First-principles data

LAK predicts that a substitutional Cd impurity at the Li site (Cd_Li) (6-fold site) in Li₂CrCl₄ in C2/c (sublattice concentration 1/8) (remark: not the ground state) has a net spin moment of the cell of 17 μB and a largest spin moment on one atom of 4.010 μB. r2SCAN meta-GGA gives a neutral missing P atom (v_P) (6-fold site) in Cs₃RbAu₂P₂ in Pm (simulation box of 32 atoms) (remark: doubtful: the moment doesn't fit the electron count, so bands are partly filled on this k-mesh) a net spin moment of the cell of 0.749 μB and a largest spin moment on one atom of 0.019 μB. DFT (PBEsol) predicts that a neutral Mg vacancy (site 2 of 5) in Mg5Zn3O8 in P3m1 (48-atom cell) (remark: doubtful: the moment doesn't fit the electron count, so bands are partly filled on this k-mesh) has a net spin moment of the cell of 1.005 μB and a largest spin moment on one atom of 0.060 μB. r²SCAN+rVV10 gives a substitutional Ni impurity at the Ga site (Ni_Ga) in wolframite-type gallium tantalate (12.5% Ni-doped) a net spin moment of the cell of 3 μB and a largest spin moment on one atom of 2.020 μB. PBEsol+U predicts that a neutral F interstitial in Cs2Cu3HfF12 in R-3m (36-atom cell) (remark: not the ground state; doubtful: the moment doesn't fit the electron count, so bands are partly filled on this k-mesh) has a net spin moment of the cell of 6.556 μB and a largest spin moment on one atom of 0.895 μB. DFT (PBEsol) predicts that neutral antisite As on the In sublattice (As_In) (site 4 of 4) in In₆PAs₅ in R3 (simulation box of 48 atoms) (remark: doubtful) has a net spin moment of the cell of 0.244 μB and a largest spin moment on one atom of 0.025 μB. DFT (PBEsol) predicts that a neutral H vacancy in PbFCl-type CaHCl in P4/nmm (48-atom cell) has a net spin moment of the cell of 1 μB and a largest spin moment on one atom of 0.051 μB. BLYP gives a neutral missing Cs atom (v_Cs) (site 3 of 3) in Cs₃RbCd₂Pb₂ in Pm (simulation box of 32 atoms) a net spin moment of the cell of 0.998 μB and a largest spin moment on one atom of 0.051 μB. DFT (PBEsol) predicts that a substitutional Sn impurity at the P site (Sn_P) (3-fold site) in BaP₃ in C2/m (sublattice concentration 1/24) (remark: doubtful) has a net spin moment of the cell of 0.295 μB and a largest spin moment on one atom of 0.018 μB. r2SCAN meta-GGA predicts that neutral antisite Sr on the Bi sublattice (Sr_Bi) in SrBi₂O₆ in P-31m (simulation box of 27 atoms) has a net spin moment of the cell of 2.999 μB and a largest spin moment on one atom of 0.386 μB. rVV10 gives a neutral Ca vacancy in CaH2O2 in P-3m1 (45-atom cell) a net spin moment of the cell of 2 μB. r²SCAN+D3(BJ) predicts that a substitutional Co impurity at the Ni site (Co_Ni) in O1-nickel dioxide in P-3m1 (sublattice concentration 1/9) has a net spin moment of the cell of 1 μB and a largest spin moment on one atom of 0.844 μB. WC predicts that a substitutional O impurity at the F site (O_F) in B2 potassium fluoride (sublattice concentration 1/16) has a net spin moment of the cell of 1 μB and a largest spin moment on one atom of 0.901 μB. r²SCAN+rVV10 gives a substitutional Pb impurity at the Ta site (Pb_Ta) (site 2 of 2) in SrTa₄O₁₁ in P6₃22 (sublattice concentration 1/8) (remark: doubtful: the moment doesn't fit the electron count, so bands are partly filled on this k-mesh) a net spin moment of the cell of 0.875 μB and a largest spin moment on one atom of 0.082 μB. r2SCAN meta-GGA gives a neutral Se self-interstitial (Seᵢ) in NaCr₅Se₈ in C2/m (simulation box of 28 atoms) a net spin moment of the cell of 30 μB and a largest spin moment on one atom of 3.114 μB. HLE16 gives N substituting for S (next to 1 Ge) in Sr2ZnGe2OS6 in P-421m (1 in 12) a net spin moment of the cell of 0.998 μB and a largest spin moment on one atom of 0.724 μB.